Formula, Symmetry, Case, Method, Remark, Result, experiment
MoSTe, P3m1, "Mo_Te× center (site 1 of 3), calculated in a cell of 36 atoms", rVV10, -, calculated gap between filled and empty levels 0.000 eV, -
CsRbPdSe₂ (cesium rubidium palladium selenide), Imm2, -, DFT (PBEsol), -, volume 30.0 Å³/atom, -
SnGeSi2O8, P2, "neutral Si vacancy (site 1 of 2), 24-atom cell, from the pure elements", PBEsol+D3, doubtful: it includes the strain energy of another functional's geometry, defect formation energy 14.24 eV, -
LaIrCoP₂ (lanthanum iridium cobalt phosphide), I4̄m2, "Cᵢ× center, 25 atoms per supercell, pure elements as reference", vdW-DF, doubtful: it includes the strain energy of another functional's geometry, defect formation energy 0.89 eV, -
Pb₂CdSSe₂(100) surface, I4mm, 8.4 Å slab, r2SCAN+SOC, doubtful: it includes the strain energy of another functional's geometry, surface energy 0.20 J/m2, -
YSeF, Pnma, "V_Y× center, 24 atoms per supercell, pure elements as reference", OFR2, doubtful: it includes the strain energy of another functional's geometry, defect formation energy 8.37 eV, -
intermetallic Mn₃Ga₄, R3̄m, "V_Mn× center (14-fold site), calculated in a cell of 28 atoms", DFT (r2SCAN), -, density of states within about 0.4 eV of the Fermi level 0.511 states/eV per atom; spin polarisation near the Fermi level -29.09 %; net spin moment of the cell 35.55 μB; largest spin moment on one atom 3.562 μB, -
intermetallic CrPt₃(0001) surface, P6₃/mmc, 11.2 Å slab, hybrid DFT (HSE06), "doubtful: the cells may be in different spin or electronic states, so their differences needn't come from the stated change", work function 5.21 eV, -
CsAuTeSe2, C2/c, "(001) surface, 14.5 Å film", DFT (PBEsol), -, electron affinity 3.52 eV, -
Ga4Al2N5P, Cm, "neutral Ga vacancy (site 3 of 4), 36-atom cell", hybrid DFT (HSE06), doubtful, calculated widest gap near the Fermi level 0.553 eV; net spin moment of the cell 1 μB, -
Tl₂NiBr₄ (thallium nickel bromide), P4/mmm, -, DFT (r2SCAN), -, mean electron mass 0.97 m_e, -
ZnGeN2, R3m, "neutral N vacancy (next to 3 Ge and 1 Zn), 28-atom cell, from the pure elements", optB88-vdW, doubtful: it includes the strain energy of another functional's geometry, defect formation energy 2.33 eV, -
Ca₂MgWO₆ (calcium magnesium tungsten oxide), P2₁/c, "(010) face, 11.1 Å slab", DFT (r2SCAN), -, electron affinity 3.27 eV, -
Ca₃La₅Se₈ (calcium lanthanum selenide), R3̄m, "V_Se× center (next to 3 Ca and 3 La), calculated in a cell of 32 atoms", DFT (r2SCAN), -, mean outward shift of the defect site's first shell of neighbours -0.036 Å; largest shift of a host atom 0.068 Å, -
Zr2Ru3PdSi3, Amm2, "(010) surface, 16.3 Å film", HSE12s, -, calculated band gap 0.00 eV, -
VMoO₅ (vanadium molybdenum oxide), Cm, "(010) face, 5.6 Å slab", hybrid DFT (HSE06), doubtful: it includes the strain energy of another functional's geometry, surface energy 0.57 J/m2, -
Cs2IrFCl5, I4mm, "(100) surface, 10.7 Å film", hybrid DFT (HSE06), -, calculated band gap 1.08 eV, -
intermetallic CaIr₂Sn₂, P4/nmm, -, DFT (PBEsol), -, density of states within about 0.2 eV of the Fermi level 0.453 states/eV per atom, -
Mg2SiO4, P-3m1, "Ge substituting for Mg (site 2 of 2), 1 in 12", DFT-LDA, -, calculated widest gap near the Fermi level 3.129 eV; calculated gap between filled and empty levels 3.129 eV, "undoped Mg2SiO4 (forsterite, Pnma): band gap = 8.7 eV (300 K, normal-incidence specular reflectance)"
intermetallic Y₂Pd₄CuGa₃, P4̄m2, -, DFT (r2SCAN), -, lattice constant a 4.017 Å; lattice constant c 11.10 Å, -
CaCuAs (calcium copper arsenide), P31m, "V_As× center (next to 6 Ca and 3 Cu), calculated in a cell of 27 atoms", hybrid DFT (HSE06), -, calculated widest gap near the Fermi level 0.735 eV; calculated gap between filled and empty levels 0.000 eV, -
Cd3AsCl2Br, Pm, "Te substituting for Cl (2-fold site), 1 in 8", r2SCAN+D3(BJ)-ATM, -, net spin moment of the cell 0.999 μB; largest spin moment on one atom 0.540 μB, -
Ni6Zn2C, Fm-3m, "(111) surface, 12.5 Å film", DFT (r2SCAN), -, density of states within about 0.2 eV of the Fermi level 0.512 states/eV per atom, -
NaCaCoH₆ (sodium calcium cobalt hydride), F4̄3m, "(110) face, 7.3 Å slab", hybrid DFT (HSE06), -, surface energy 0.59 J/m2, -